Calculated properties

We ran G0W0@ωB97X-D3(BJ)//ωB97X-D3(BJ) on gaseous InCl3(PMe3) (name: trichloro(trimethylphosphine)indium) (remark: not checked against measurements) and found that its electron binding energy of occupied level 8, numbered downward from the highest with degenerate levels taken together is 15.6 eV, its electron binding energy of occupied level 9, numbered downward from the highest with degenerate levels taken together is 16.3 eV, its electron binding energy of occupied level 10, numbered downward from the highest with degenerate levels taken together is 16.7 eV, its electron binding energy of occupied level 11, numbered downward from the highest with degenerate levels taken together is 19.3 eV, its electron binding energy of occupied level 12, numbered downward from the highest with degenerate levels taken together is 23.2 eV and its electron binding energy of occupied level 13, numbered downward from the highest with degenerate levels taken together is 23.2 eV. We ran G0W0@ωB97X-D3(BJ)//ωB97X-D3(BJ) on gaseous AlCl2(NHMe) (name: dichloro(methylamido)aluminium) (remark: not checked against measurements) and found that its electron binding energy of occupied level 8, numbered downward from the highest with degenerate levels taken together is 14.5 eV, its electron binding energy of occupied level 9, numbered downward from the highest with degenerate levels taken together is 15.3 eV, its electron binding energy of occupied level 10, numbered downward from the highest with degenerate levels taken together is 15.4 eV, its electron binding energy of occupied level 11, numbered downward from the highest with degenerate levels taken together is 16.9 eV, its electron binding energy of occupied level 12, numbered downward from the highest with degenerate levels taken together is 22.1 eV and its electron binding energy of occupied level 13, numbered downward from the highest with degenerate levels taken together is 25.1 eV. When gaseous In(MeCp)Me2 (name: dimethyl(methylcyclopentadienyl)indium) is calculated with G0W0@ωB97X-D3(BJ)//ωB97X-D3(BJ) (remark: not checked against measurements), the electron binding energy of occupied level 8, numbered downward from the highest with degenerate levels taken together is 13.7 eV, the electron binding energy of occupied level 9, numbered downward from the highest with degenerate levels taken together is 14.3 eV, the electron binding energy of occupied level 10, numbered downward from the highest with degenerate levels taken together is 14.4 eV, the electron binding energy of occupied level 11, numbered downward from the highest with degenerate levels taken together is 16.3 eV, the electron binding energy of occupied level 12, numbered downward from the highest with degenerate levels taken together is 17.1 eV and the electron binding energy of occupied level 13, numbered downward from the highest with degenerate levels taken together is 17.6 eV. When gaseous TeCl2 (name: tellurium dichloride) is calculated with G0W0@ωB97X-D3(BJ)//ωB97X-D3(BJ) (remark: not checked against measurements), the electron binding energy of occupied level 8, numbered downward from the highest with degenerate levels taken together is 25.2 eV and the electron binding energy of occupied level 9, numbered downward from the highest with degenerate levels taken together is 26.1 eV. We ran G0W0@ωB97X-D3(BJ)//ωB97X-D3(BJ) on gaseous GaMeF2 (name: difluoro(methyl)gallium) (remark: not checked against measurements) and found that its electron binding energy of occupied level 8, numbered downward from the highest with degenerate levels taken together is 27.6 eV and its electron binding energy of occupied level 9, numbered downward from the highest with degenerate levels taken together is 35.6 eV. We ran G0W0@ωB97X-D3(BJ)//ωB97X-D3(BJ) on gaseous MgCp2(NH3) (name: amminebis(cyclopentadienyl)magnesium) (remark: not checked against measurements) and found that its electron binding energy of occupied level 8, numbered downward from the highest with degenerate levels taken together is 12.9 eV, its electron binding energy of occupied level 9, numbered downward from the highest with degenerate levels taken together is 13.1 eV, its electron binding energy of occupied level 10, numbered downward from the highest with degenerate levels taken together is 13.8 eV, its electron binding energy of occupied level 11, numbered downward from the highest with degenerate levels taken together is 16.9 eV, its electron binding energy of occupied level 12, numbered downward from the highest with degenerate levels taken together is 17.3 eV and its electron binding energy of occupied level 13, numbered downward from the highest with degenerate levels taken together is 17.6 eV. We ran G0W0@ωB97X-D3(BJ)//ωB97X-D3(BJ) on gaseous InCl2(OPh) (name: dichloro(phenoxo)indium) (remark: not checked against measurements) and found that its electron binding energy of occupied level 8, numbered downward from the highest with degenerate levels taken together is 14.0 eV, its electron binding energy of occupied level 9, numbered downward from the highest with degenerate levels taken together is 14.5 eV, its electron binding energy of occupied level 10, numbered downward from the highest with degenerate levels taken together is 14.6 eV, its electron binding energy of occupied level 11, numbered downward from the highest with degenerate levels taken together is 15.1 eV, its electron binding energy of occupied level 12, numbered downward from the highest with degenerate levels taken together is 15.7 eV and its electron binding energy of occupied level 13, numbered downward from the highest with degenerate levels taken together is 16.4 eV. We ran G0W0@ωB97X-D3(BJ)//ωB97X-D3(BJ) on gaseous InMe2(SiCl3) (name: dimethyl(trichlorosilyl)indium) (remark: not checked against measurements) and found that its electron binding energy of occupied level 8, numbered downward from the highest with degenerate levels taken together is 17.3 eV, its electron binding energy of occupied level 9, numbered downward from the highest with degenerate levels taken together is 21.9 eV, its electron binding energy of occupied level 10, numbered downward from the highest with degenerate levels taken together is 24.5 eV, its electron binding energy of occupied level 11, numbered downward from the highest with degenerate levels taken together is 25.0 eV and its electron binding energy of occupied level 12, numbered downward from the highest with degenerate levels taken together is 26.0 eV.